Simulation summary

r²SCAN run on ZrTiSi2 (Pmn21, #31) (remark: doubtful: it includes the strain energy of another functional's geometry) finished: E_f = -0.87 eV/atom
PBE run on HfO2 (P42/nmc), (100) surface, 9.0 Å film finished: γ_surf = 1.44 J/m^2